r2SCAN predicts that the H–H complex (Hᵢ–Hᵢ) in cubic Sc₂O₃ (charge 0, C1 symmetry, local vibrational mode: the highest of 4, mainly a stretch of H-H) (remark: the structure may be metastable in r2SCAN) has an anharmonic fundamental wavenumber (along this mode alone) of 4060 cm-1, an anharmonic first-overtone wavenumber of 7882 cm-1, an anharmonic fundamental wavenumber (with D in place of both H) of 2921 cm-1, an anharmonic H/D wavenumber ratio of 1.390 and an anharmonic change of the wavenumber (from the harmonic one) of -5.5 %.